DFT results

Formula	Case	Functional	Remark	Result
N₂O* → NO* + N*, Ir(111), 2.5 Me-amd nm⁻² precoverage	1.61 nm² cell, Me-amd: N,N'-dimethylacetamidinate	RPBE//rev-vdW-DF2	the barrier may be too high, as the path starts above the reactants' lowest state	Ea from the adsorbed reactant 0.69 eV; activation barrier for the back reaction starting from separately adsorbed products 1.98 eV; ETS relative to the gas-phase reactant 0.64 eV
amorphous In-Ga-Zn oxide (In:Ga:Zn = 2:3:1)	O atom (bonded to 1 In and 3 Ga; 3.96 Å from the defect) at interstitial H (charge +1; as a hydroxyl; nearest metals Ga at 2.3 Å, Ga at 2.6 Å, In at 2.6 Å, In at 3.0 Å and Ga at 3.0 Å)	DFT (r2SCAN)	not checked against measurements; a learned potential made the glass; without the cell's charged background, about 0.2 eV higher per unit of positive charge; with the core hole its sign may differ	ΔEB(O 1s, initial state) with respect to the pristine-film O average 0.59 eV; O 1s binding energy shift in the initial-state approximation, relative to the same atom without the defect 0.04 eV
Se substituted for the threefold-coordinated N of a dangling bond backed by three Ga, near the interface of Si₃N₄ with the polar faces of Al₀.₂₅Ga₀.₇₅N	1.0 Å deep in Al₀.₂₅Ga₀.₇₅N, interface 2, N-face (0001̄) Al₀.₂₅Ga₀.₇₅N/Si₃N₄	DFT (r2SCAN)	one site in one model; the same calculation in HSE06 missed its lab check	trap energy ET − EV for the +2/+1 transition, with respect to the Al₀.₂₅Ga₀.₇₅N valence band 0.40 eV; trap energy ET − EV for the +1/0 transition, with respect to the Al₀.₂₅Ga₀.₇₅N valence band 0.78 eV
H_i near the HfO₂/GaAs(110) interface	6.2 Å into the GaAs from interface 2, the lower (110) face of GaAs against HfO2, bonded to 1 As + 1 Ga at charge +1, bonded to 1 Ga at charge -1	hybrid DFT (HSE06)	one site in one model	net spin moment, q = 0 1 μB; H–Ga bond length, the shortest bond of the H atom, in charge state 0 1.668 Å; IAO charge of the H atom, charge state 0 -0.07 e; highest Hirshfeld atomic spin density, on As, q = 0 0.35 μB
one Kr atom on free-standing monolayer 1H-MoS2 with a hole of one ring (three Mo and three S columns)	-	rev-vdW-DF2 on r2SCAN+rVV10 geometries	r2SCAN+rVV10 missed its lab check on the few such cases measured; the empty sheet may be in a higher spin state	physisorption energy (negative if bound) -0.350 eV
pseudomorphic Al₀.₂₅Ga₀.₇₅As/GaAs(001)	interstitial H (charge +1; 5.6 Å into the Al0.25Ga0.75As from the interface; nearest its centre are H at 0.0 Å, As at 1.5 Å and Ga at 1.9 Å) in a stack	PBEsol on HSE06 geometries	atoms' shifts narrowly missed their lab check; one small model of the interface; the alloy is an ordered stand-in	defect-induced initial-state As 3d core-level shift for one atom 1.5 Å from the defect center 0.70 eV; defect-induced initial-state Ga 2p core-level shift for one atom 1.9 Å from the defect center 0.69 eV; defect-induced initial-state Ga 2p core-level shift for one atom 3.1 Å from the defect center 0.27 eV; defect-induced initial-state Ga 2p core-level shift for one atom 3.2 Å from the defect center 0.28 eV; defect-induced initial-state Al 2p core-level shift for one atom 3.2 Å from the defect center 0.25 eV; initial-state ΔBE(As 3d) due to the defect (avg. of 2 atoms, 3.2 Å from defect center) 0.35 eV
decomposition of HCl* to Cl* and H* on the (101̄2) surface of NbSi₂, Si-terminated and precovered with 5.2 Cl per nm²	surface cell area 1.53 nm²	RPBE//rev-vdW-DF2	any barrier to entering the layer is left out	ETS relative to the gas-phase reactant 0.42 eV
oxygen vacancy near the a-SiO₂/a-InGaZnO₄ interface	within non-crystalline SiO₂, 1.5 Å from interface no. 2	DFT (r2SCAN)	one site in one model; one charge is only metastable; includes a wider rearrangement of the stack; the carrier is trapped on other atoms nearby; an unsure charge correction; the same calculation in HSE06 missed its lab check	defect level (+2/0) above EV of a-InGaZnO₄ 3.17 eV
a-HfO₂ with 6.7 surface OH sites per nm²	band of the bend of OH bonded to two Hf (the 2nd highest in wavenumber of 4 such; one mode per cell) at the reacting site after the step O-H* + MoO2Cl2 → O-MoO2Cl* + HCl, cell area 1.2 nm²	r2SCAN+rVV10	not checked against measurements; one small patch, and a learned potential made the glass; the product may have lower forms	integrated IR absorption intensity per cell, polarised along the surface normal 7.1 km/mol
a regular Si-N bond near the interface of nitrided SiO2 on the polar faces of 4H-SiC	0.3 Å into the amorphous SiO2 from interface 1, the Si face, (0001), of 4H-SiC against nitrided SiO2, total charge 0, reaction: among the atoms of Si-N + HCl, a step that breaks Si-C and Cl-H and forms Si-Cl, Si-C and N-H	RPBE + transition-state theory with a kT/h prefactor	one path at one site in one model; a more direct path may be much lower; more than one step, with one saddle converged; the reactants have a lower arrangement; not checked against measurements	log10 of the forward rate constant (s⁻¹) from the ZPE-corrected barrier at 125 °C 9.0; log10 of the forward rate constant (s⁻¹) from the ZPE-corrected barrier at 400 °C 10.8
tetragonal rutile tin(IV) oxide	substitutional Os impurity at the Sn site (OsSn), spin magnetic moments of 2 and 3 μB in charge states +2 and +1, respectively, metastable in charge state +2	DD-r2SCAN	such values missed their lab check	reorganization energy in charge state +2, from the optimized geometry of charge state +1 0.84 eV; Huang-Rhys parameter for charge state +2, from the relaxed geometry of charge state +1 16; effective harmonic phonon energy of the q = +2 potential energy curve in the +2/+1 configuration coordinate diagram 44 meV; reorganization energy in charge state +1, from the optimized geometry of charge state +2 0.93 eV; Huang-Rhys parameter for charge state +1, from the relaxed geometry of charge state +2 18; effective harmonic phonon energy of the q = +1 potential energy curve in the +2/+1 configuration coordinate diagram 45 meV
aqueous speciation reaction [Zr(OH)₄(H₂O)₂] + C₆H₆O = [Zr(C₆H₅O)(OH)₃(H₂O)₂] + H₂O	ligand, in any protonation state: phenolate	ωB97M-V/SMD//B3LYP-D4 with 12 explicit outer waters	not checked against measurements, and ωB97M-V/SMD's mean absolute error on binding constants is 2.5 log units	logarithm of the equilibrium constant (log_10 K) at 25 °C 3.2; ΔG°_rxn(25 °C) -18.1 kJ/mol